DFT results

HLE17 gives OsTlBr6 (R-3m, #166) a magnetic moment per atom of 0.00 μB per atom.
HSE06 hybrid DFT gives MnCo4MgAl2 (Pmmm, #47) (remark: doubtful: the cell isn't fully relaxed) a magnetic moment per atom of 1.27 μB per atom.
WC gives NiPt (Amm2, #38) a magnetic moment per atom of 0.54 μB per atom. When NiPt (disordered, Fm-3m) is measured, the saturation moment per atom is 0.25 μB (disordered, vibrating sample magnetometer).
DFT-LDA gives Ru3Co (Pmm2) a magnetic moment per atom of 0.00 μB per atom.
HLE17 gives FeCuP2O6 (R3, #146) a magnetic moment per atom of 0.50 μB per atom.
MS-B86bl gives Co6CuAg (Pmm2) a magnetic moment per atom of 1.37 μB per atom.
PBEsol+SOC predicts that NpB2Ge (R-3m) has a magnetic moment per atom of 0.75 μB per atom.
DFT (PBEsol) predicts that Ni5B2 (Cmmm, #65) has a magnetic moment per atom of 0.13 μB per atom.
r2SCAN meta-GGA predicts that FeRhCo2 (P4/mmm, #123) has a magnetic moment per atom of 1.94 μB per atom.
vdW-DF2 predicts that CoPt (R-3m, #166) (at 9 GPa) has a magnetic moment per atom of 1.03 μB per atom. Measurements on CoPt (tetragonal, P4/mmm) at ambient pressure find a saturation moment per atom of 1.18 μB (low temperature).
DFT (PBEsol) gives Ce2Ru2Al2C (C2/m) (-1% uniaxial strain along [100]) a magnetic moment per atom of 0.12 μB per atom.
DFT (PBEsol) gives TiAlO3 (R-3, #148) (+1.5% biaxial strain in the (0001) plane) a magnetic moment per atom of 0.20 μB per atom.